Calculated properties

Crystal  Space group  Case  Theory  Remark  Result
dried amorphous SiO2 surface with strained, exposed Si and a free OH density of 1.4 nm⁻²  -  surface Si atom (bonded to 3 O, and to O of the adsorbate; 1.5 Å below the adsorbate-free surface's top heavy atom) beside reacted Si(OEt)4 (split into C6H15O3Si (on O) and C2H5O (on Si)), adsorbed at a surface density of 0.69 × 10¹⁴ per cm²  r2SCAN on r2SCAN+rVV10 geometries  one small patch, and a learned potential made the glass; the surface is metastable, as it has a lower form; other products may be lower  Bader charge of Si (ground state) 3.23 e; Bader charge of Si (with the core hole, counting its charge) 3.45 e
bare Si(111), with adatoms and rest atoms (2×2)  -  surface Si atom (bonded to 3 Si, and to Hf of the adsorbate; 0.3 Å above the adsorbate-free surface's top heavy atom) beside reacted HfCl4 (split into Cl3Hf (on Si) and Cl (on Si)), coverage 0.65 per nm²  r2SCAN on r2SCAN+rVV10 geometries  the real surface's full reconstruction is left out; other products may be lower  Bader charge of Si (ground state) -0.06 e; Bader charge of Si (with the core hole, counting its charge) -0.75 e
beta-silicon nitride  -  pair made of O on the N site and a N vacancy, charge 0, on the N site with 3 Si at 1.73 Å and the N site with 3 Si at 1.73 to 1.74 Å, atom: Si with 2 N at 1.83 Å and 2 Si at 2.32 to 2.49 Å, 1.1 Å from the defect  r2SCAN  the vacancy's electrons may be shared out unevenly  Bader charge of Si (ground state) 1.71 e; change in the Bader charge of Si (from the perfect crystal) -1.37 e
4H-silicon carbide  P63mc, hexagonal  P on the Si site, 4H polytype, charge +1, on the Si site with 4 C at 1.88 to 1.89 Å, atom: Si with 4 C at 1.87 to 1.92 Å, 3.1 Å from the defect  r2SCAN  -  Bader charge of Si (ground state) 2.73 e; change in the Bader charge of Si (from the perfect crystal) -0.01 e